Computed values

With r2SCAN + spin-orbit coupling, we obtain for CsPdCl3 [Ibam] (remark: The undoped crystal's own electrons and holes change the coefficient by 10 μV/K or more up to 10¹⁸ per cm³ at 900 K, and the second set's often at heavier doping and lower temperature too. Those values hang on the gap, and on giving electrons and holes the same relaxation time. r2SCAN usually makes a gap too narrow. HSE06 gives these bands a gap of 3.05 eV; The holes are so heavy that they may hop rather than move in bands, which the calculation assumes) an intrinsic a-axis conductivity normalised by the relaxation time τ at 900 K of 0.00042 ×10¹⁸ per Ω m s, a conductivity-to-relaxation-time ratio (undoped, b direction, 900 K) of 0.00022 ×10¹⁸ per Ω m s and an undoped electrical conductivity over relaxation time along the c axis at 900 K of 5.1e-05 ×10¹⁸ per Ω m s. With HSE06 + spin-orbit coupling, we obtain for K$_4$ZnP$_2$ [R-3m, No. 166] an intrinsic a-axis conductivity normalised by the relaxation time τ at 900 K of 0.00046 ×10¹⁸ per Ω m s and an undoped electrical conductivity over relaxation time along the c axis at 900 K of 0.00048 ×10¹⁸ per Ω m s. With r2SCAN + spin-orbit coupling, we obtain for Ba$_3$Si$_4$P$_6$ [P2$_1$/m, No. 11] (remark: The undoped crystal's own electrons and holes change the coefficient by 10 μV/K or more up to 10¹⁹ per cm³ at 900 K, and the second set's often at heavier doping and lower temperature too. Those values hang on the gap, and on giving electrons and holes the same relaxation time. r2SCAN usually makes a gap too narrow. HSE06 gives these bands a gap of 1.08 eV) an undoped electrical conductivity over relaxation time along the best-conducting direction at room temperature of 3.9e-06 ×10¹⁸ per Ω m s, a relaxation-time-normalized conductivity at room temperature (undoped, second-highest principal value) of 1.6e-06 ×10¹⁸ per Ω m s and an undoped electrical conductivity over relaxation time along the third principal axis at room temperature of 1.4e-06 ×10¹⁸ per Ω m s. With r2SCAN + spin-orbit coupling, we obtain for stibnite (Sb$_2$S$_3$) a 600 K conductivity-to-relaxation-time ratio (undoped) of 9.1e-06 ×10¹⁸ per Ω m s. With r2SCAN + spin-orbit coupling, we obtain for W$_3$Se$_2$S$_4$ [P3m1, No. 156] (remark: The undoped crystal's own electrons and holes change the coefficient by 10 μV/K or more up to 10¹⁹ per cm³ at 900 K, and the second set's often at heavier doping and lower temperature too. Those values hang on the gap, and on giving electrons and holes the same relaxation time. r2SCAN usually makes a gap too narrow. HSE06 gives these bands a gap of 1.06 eV) an undoped electrical conductivity over relaxation time along the c axis at 600 K of 5.3e-05 ×10¹⁸ per Ω m s and an undoped electrical conductivity over relaxation time along the c axis at 900 K of 0.0028 ×10¹⁸ per Ω m s. Calculations on BaCa$_2$Sb$_2$ [P-3m1, No. 164] with r2SCAN + spin-orbit coupling (remark: The undoped crystal's own electrons and holes change the coefficient by 10 μV/K or more up to 10¹⁸ per cm³ at 900 K, and the second set's often at heavier doping and lower temperature too. Those values hang on the gap, and on giving electrons and holes the same relaxation time. r2SCAN usually makes a gap too narrow. HSE06 gives these bands a gap of 1.62 eV) yield a 600 K conductivity-to-relaxation-time ratio (undoped) of 9.6e-06 ×10¹⁸ per Ω m s. Calculations on Ba3SiO [Imma] with HSE06 + spin-orbit coupling yield an undoped electrical conductivity over relaxation time along the c axis at room temperature of 0.0018 ×10¹⁸ per Ω m s, an undoped electrical conductivity over relaxation time along the c axis at 600 K of 0.14 ×10¹⁸ per Ω m s and an undoped electrical conductivity over relaxation time along the c axis at 900 K of 0.75 ×10¹⁸ per Ω m s. With HSE06 + spin-orbit coupling, we obtain for Ti$_3$GaC$_2$ [P6$_3$/mmc, No. 194] an undoped electrical conductivity over relaxation time along the c axis at room temperature of 63 ×10¹⁸ per Ω m s, an undoped electrical conductivity over relaxation time along the c axis at 600 K of 68 ×10¹⁸ per Ω m s and an undoped electrical conductivity over relaxation time along the c axis at 900 K of 73 ×10¹⁸ per Ω m s. Calculations on BaHfS$_3$ [Pnma, No. 62] with HSE06 + spin-orbit coupling yield an intrinsic a-axis conductivity normalised by the relaxation time τ at 900 K of 5.1e-05 ×10¹⁸ per Ω m s, a conductivity-to-relaxation-time ratio (undoped, b direction, 900 K) of 6.7e-05 ×10¹⁸ per Ω m s and an undoped electrical conductivity over relaxation time along the c axis at 900 K of 4.6e-05 ×10¹⁸ per Ω m s. Calculations on Ca3Pb [Pm-3m] with HSE06 + spin-orbit coupling yield a 300 K conductivity-to-relaxation-time ratio (undoped) of 13 ×10¹⁸ per Ω m s, a 600 K conductivity-to-relaxation-time ratio (undoped) of 16 ×10¹⁸ per Ω m s and a 900 K conductivity-to-relaxation-time ratio (undoped) of 22 ×10¹⁸ per Ω m s. With r2SCAN + spin-orbit coupling, we obtain for Ba$_3$Sc$_2$S$_6$ [I4/mmm, No. 139] a 600 K conductivity-to-relaxation-time ratio (undoped) of 1.1e-05 ×10¹⁸ per Ω m s. Calculations on SrYAgSe$_3$ [Cmcm, No. 63] with HSE06 + spin-orbit coupling yield an intrinsic a-axis conductivity normalised by the relaxation time τ at 900 K of 1.8e-05 ×10¹⁸ per Ω m s, a conductivity-to-relaxation-time ratio (undoped, b direction, 900 K) of 7.9e-06 ×10¹⁸ per Ω m s and an undoped electrical conductivity over relaxation time along the c axis at 900 K of 9.2e-06 ×10¹⁸ per Ω m s. Calculations on SrZrSe$_3$ [Pnma, No. 62] with HSE06 + spin-orbit coupling yield an undoped electrical conductivity over relaxation time along the c axis at room temperature of 6.5e-07 ×10¹⁸ per Ω m s. Calculations on Zr$_6$O$_{11}$ [Pmm2, No. 25] with r2SCAN + spin-orbit coupling (remark: The undoped crystal's own electrons and holes change the coefficient by 10 μV/K or more up to 10¹⁸ per cm³ at 600 K and up to 10¹⁹ at 900 K, and the second set's often at heavier doping and lower temperature too. Those values hang on the gap, and on giving electrons and holes the same relaxation time. r2SCAN usually makes a gap too narrow. HSE06 gives these bands a gap of 1.15 eV) yield an intrinsic a-axis conductivity normalised by the relaxation time τ at room temperature of 1.4e-05 ×10¹⁸ per Ω m s and a conductivity-to-relaxation-time ratio (undoped, b direction, 300 K) of 8.5e-06 ×10¹⁸ per Ω m s.